Computed values

Calculations on Gd2Ti2O7 (C2/m) with r2SCAN meta-GGA yield an electrons per atom (filled shells, O 2p) of 4.9 and a band centre from the valence band top (filled shells, O 2p) of -1.80 eV.
Calculations on LiFe$_{6}$Ge$_{4}$ (R$\bar{3}$m, No. 166) with r2SCAN meta-GGA yield a resistivity times mean free path along worst axis of 78.5 ×10⁻¹⁶ Ω m².